Compound & Space group & Method & Result \\
\hline
MgCuS$_2$ & P3m1, No. 156 & DFT-r2SCAN & density of states within about 0.2 eV of the Fermi level 0.630 states/eV per atom; mean Fermi velocity 2.947 10⁵ m/s \\
Ni$_8$P & I4/mmm, No. 139 & PET-OMat-S (machine-learned potential) & bulk modulus 204 GPa \\